DFT results

We ran r2SCAN on a substitutional Au impurity at the Hg site (Au_Hg) in AgHg₂AlTe₄ (space group I4̄2m) (1 out of 8) and found that its energy of substitution is 0.75 eV.
When Ir substituting for Pt (4-fold site) in Ba2Pt3AuGa4 (space group P-4m2) (1 in 12) is calculated with rev-vdW-DF2 (remark: doubtful: it includes the strain energy of another functional's geometry), the energy of substitution is 1.12 eV.
When a substitutional Cu impurity at the Pt site (Cu_Pt) in PtGaGe (space group F4̄3m) (1 out of 8) is calculated with PET-OMat-S (machine-learned potential), the energy of substitution is 1.45 eV.
When Si substituting for C (next to 3 Ta and 3 V) in HfTaVC2 (space group R3m) (1 in 14) is calculated with r2SCAN+SOC (remark: doubtful: it includes the strain energy of another functional's geometry), the energy of substitution is 3.12 eV.
We ran PBEsol on a substitutional Zn impurity at the Ta site (Zn_Ta) (6-fold site) in Ta₃B₂ (space group P4/mbm) (1 out of 18) and found that its energy of substitution is 3.66 eV.
We ran WC on a substitutional Pt impurity at the Bi site (Pt_Bi) in bismuth cuprate (space group P4/ncc) (1 out of 8) (remark: not the ground state; doubtful: it includes the strain energy of another functional's geometry) and found that its energy of substitution is 2.83 eV.
When a substitutional Ge impurity at the As site (Ge_As) (site 2 of 3) in InAl₅N₃As₃ (space group Cm) (1 out of 9) is calculated with r2SCAN, the energy of substitution is 1.86 eV.
We ran rVV10 on a substitutional Sb impurity at the Te site (Sb_Te) (site 1 of 2) in W₂S₂SeTe (space group P3m1) (1 out of 8) (remark: doubtful) and found that its energy of substitution is 0.64 eV.
When a substitutional Mo impurity at the Mn site (Mo_Mn) in V₂CrMn (space group P4/mmm) (1 out of 8) is calculated with r2SCAN+rVV10, the energy of substitution is 0.55 eV.
When Y substituting for W in W (space group Im-3m) (1 in 32) is calculated with PBEsol, the energy of substitution is 1.96 eV.
We ran optPBE-vdW on a substitutional Y impurity at the La site (Y_La) in La₂NiAl₄Ge₂ (space group I4/mmm) (1 out of 8) (remark: doubtful: it includes the strain energy of another functional's geometry) and found that its energy of substitution is -0.03 eV.
When a substitutional Ti impurity at the Y site (Ti_Y) in hexagonal yttrium sesquioxide (space group P3̄m1) (1 out of 18) is calculated with HSE06 (remark: doubtful: it includes the strain energy of another functional's geometry), the energy of substitution is 2.48 eV.
We ran PBEsol on a substitutional Ag impurity at the Mg site (Ag_Mg) in Li₂CaMgCl₆ (space group R3) (1 out of 4) and found that its energy of substitution is 5.05 eV.
When a substitutional Ga impurity at the Cd site (Ga_Cd) (site 3 of 4) in Cd₄Zn₄Se₇Te (space group P3m1) (1 out of 12) is calculated with vdW-DF2 (remark: doubtful: it includes the strain energy of another functional's geometry), the energy of substitution is 0.43 eV.
When a substitutional Rh impurity at the Pt site (Rh_Pt) (site 3 of 3) in tetragonal Pt₃Al (space group P4/mbm) (1 out of 24) is calculated with LDA (remark: doubtful: it includes the strain energy of another functional's geometry), the energy of substitution is 0.30 eV.
When a substitutional Si impurity at the In site (Si_In) (next to 3 As and 1 Sb) in In₃GaAsSb₃ (space group R3m) (1 out of 12) is calculated with vdW-DF3-opt2, the energy of substitution is 1.20 eV.
We ran r2SCAN on a substitutional Au impurity at the Si site (Au_Si) in eta-Fe₅Si₃ (1 out of 12) and found that its energy of substitution is 2.02 eV.
We ran PBEsol on a substitutional Mo impurity at the Ti site (Mo_Ti) in TiTa₅ (space group P2₁/m) (1 out of 4) and found that its energy of substitution is -0.50 eV.
When Ni substituting for Pt (site 1 of 2) in D022 VPt3 (space group I4/mmm) (1 in 24) is calculated with SevenNet-0 (machine-learned potential), the energy of substitution is 0.19 eV.
We ran r2SCAN on a substitutional Zn impurity at the Mg site (Zn_Mg) in Ba₃MgO (space group Pm3̄m) (1 out of 8) and found that its energy of substitution is -0.01 eV.
When a substitutional Si impurity at the Ga site (Si_Ga) (site 1 of 3) in InGa₅P₄As₂ (space group C222) (1 out of 10) is calculated with PBEsol (remark: doubtful), the energy of substitution is 1.24 eV.
When a substitutional Na impurity at the Mg site (Na_Mg) (site 1 of 3) in Mg₃CdZn₂S₆ (space group Cm) (1 out of 9) is calculated with PET-OMat-S (machine-learned potential), the energy of substitution is 1.69 eV.
We ran HSE06+D3(BJ) on a substitutional S impurity at the Se site (S_Se) (site 4 of 4) in ordered W₀.₇₅Mo₀.₂₅Se₂ (space group P6̄m2) (1 out of 24) (remark: doubtful: it includes the strain energy of another functional's geometry) and found that its energy of substitution is -0.54 eV.
When a substitutional Ge impurity at the Al site (Ge_Al) (site 1 of 3) in InAl₅ (space group P4/mmm) (1 out of 20) is calculated with SevenNet-0 (machine-learned potential), the energy of substitution is 0.21 eV.
When Ir substituting for Al in zinc-blende AlP (space group F-43m) (1 in 27) is calculated with r2SCAN (remark: doubtful), the energy of substitution is 2.58 eV.
When a substitutional Ru impurity at the Rh site (Ru_Rh) in NbRhNi₂ (space group Pmmn) (1 out of 8) is calculated with r2SCAN+rVV10, the energy of substitution is 0.46 eV.
When a substitutional P impurity at the Ge site (P_Ge) in Zr₃GeO₈ (space group I4̄2m) (1 out of 4) is calculated with HSE06 (remark: doubtful: it includes the strain energy of another functional's geometry), the energy of substitution is 0.73 eV.
We ran SevenNet-l3i5 (machine-learned potential) on N substituting for O in NaO (space group P63/mmc) (1 in 16) and found that its energy of substitution is 2.28 eV.
We ran LDA on a substitutional N impurity at the O site (N_O) (next to 1 Ru) in layered perovskite SRO214 (space group I4/mmm) (1 out of 20) (remark: doubtful: it includes the strain energy of another functional's geometry) and found that its energy of substitution is 4.04 eV.
We ran PBEsol on Pb substituting for Sn in SnGe2As4 (space group P-42m) (1 in 4) and found that its energy of substitution is 0.62 eV.
When a substitutional Hf impurity at the Nb site (Hf_Nb) in ordered Ta₀.₅Nb₀.₅Mo₃ (space group P4/mmm) (1 out of 4) is calculated with mBEEF (remark: doubtful: it includes the strain energy of another functional's geometry), the energy of substitution is 0.17 eV.
We ran r2SCAN+SOC on Ge substituting for In (site 6 of 7) in Ti5In11 (space group P4mm) (1 in 22) (remark: doubtful: it includes the strain energy of another functional's geometry) and found that its energy of substitution is 0.10 eV.